Formula, Space group, Theory, Volume-normalised absorption cross-section of a small spherical particle in water over 400–700 nm [μm²/μm³], Volume-normalised absorption cross-section of a small spherical particle in water over 700–1350 nm [μm²/μm³]
trigonal Mg3RhAg2, "P-3m1, No. 164", DFT (r2SCAN), 21, 2.9
orthorhombic Ag2Au3Zn6, "Cmmm, No. 65", DFT (r2SCAN), 13, 2.9